perovskite SrTiO3 with 1 Ga and 1 Nb both substituting for Ti per 4 formula units, lowest arrangement found, stress-free, space group P4, pseudocubic axes a ≤ b ≤ c; PBEsol on r²SCAN+rVV10 geometries (remark: not checked against measurements); mean Born effective charge of Sr along a: 2.53 e; mean Born effective charge of Sr along b: 2.53 e; mean Born effective charge of Sr along c: 2.64 e; mean Born effective charge of Nb along a: 8.27 e; mean Born effective charge of Nb along b: 8.27 e; mean Born effective charge of Nb along c: 6.50 e
Sr-site-substituted SrTiO3 in the perovskite structure (4 Ca per 8 f.u.), one quasi-random cell, (001) film at +3% biaxial strain, space group Pm, pseudocubic axes a ≤ b; PBEsol on r²SCAN+rVV10 geometries (remark: not checked against measurements; for one orientation of the dopants); mean Born effective charge of Sr along a: 2.67 e; mean Born effective charge of Sr along b: 2.59 e; mean Born effective charge of Sr along c: 2.44 e; mean Born effective charge of Ca along a: 2.50 e; mean Born effective charge of Ca along b: 2.58 e; mean Born effective charge of Ca along c: 2.53 e
perovskite-phase SrZrO3, (110) film at 0% biaxial strain, space group P-1, pseudocubic axes a ≤ b; PBEsol on r²SCAN+rVV10 geometries (remark: not checked against measurements); mean Born effective charge of Sr along a: 2.45 e; mean Born effective charge of Sr along b: 2.51 e; mean Born effective charge of Sr along c: 2.51 e; mean Born effective charge of Zr along a: 5.94 e; mean Born effective charge of Zr along b: 5.93 e; mean Born effective charge of Zr along c: 5.94 e
perovskite SrTiO3 with 4 Ba for Sr in 8 formula units, one quasi-random cell, (001) film at +3% biaxial strain, space group Ama2, pseudocubic axes a ≤ b; PBEsol on r²SCAN+rVV10 geometries (remark: not checked against measurements; for one orientation of the dopants); mean Born effective charge of Sr along a: 2.62 e; mean Born effective charge of Sr along b: 2.62 e; mean Born effective charge of Sr along c: 2.56 e; mean Born effective charge of Ba along a: 2.82 e; mean Born effective charge of Ba along b: 2.82 e; mean Born effective charge of Ba along c: 2.68 e